compound  case  functional  remark  result
C vacancy near the interface of SiO2 on 4H-SiC(11-20)  4H-SiC side of interface 1, depth 3.8 Å, site with 4 Si neighbors  DFT-HSE06  one site in one model; this method missed its lab check  isotropic hyperfine coupling constant A_iso of the 29Si nucleus with the most spin density, charge state -1 -306.4 MHz
SiO2 on Si(111)  Si dangling bond (backed by three Si, a centre of the Pb family) near the interface, 0.8 Å into the Si from interface 2  DFT-HSE06  one site in one model; this method missed its lab check  isotropic hyperfine coupling constant A_iso of the 29Si nucleus with the most spin density, charge state 0 -276.4 MHz